compound, symmetry, system, theory, remark, result
CdZn3S3Se, Pma2, "In substituting for Cd, 1 in 4", r²SCAN, -, energy of substitution 1.52 eV
Rh8Pd, I4/mmm, "(110) surface, 11.4 Å film", MVS, -, mean density of states in a window of roughly ±0.2 eV centred on EF 1.679 states/eV per atom
CaLa2O4, Fd-3m, "S substituting for O, 1 in 32", r²SCAN, -, length of lattice vector a 10.19 Å; average bond length at the dopant site (4 nearest neighbors) 2.809 Å; relative variation of the volume per atom 1.390 %
VMnRuZn, F-43m, "(110) surface, 4.2 Å film", r²SCAN, doubtful, surface formation energy 1.84 J m⁻²
Pt3Au2Cu4(100) slab, C2/m, thickness t = 16.0 Å, BEEF-vdW, -, computed band gap 0.00 eV
HfTiNbN3(11-20) slab, P3m1, thickness t = 7.7 Å, HSEsol+SOC, -, mean density of states in a window of roughly ±0.2 eV centred on EF 0.283 states/eV per atom
Fe3Pt2Pd, P4/mmm, -, r²SCAN, -, magnetic moment 1.73 μB/atom
Co2HfCSi, Cmcm, -, HSE, -, mean density of states in a window of roughly ±0.4 eV centred on EF 0.526 states/eV per atom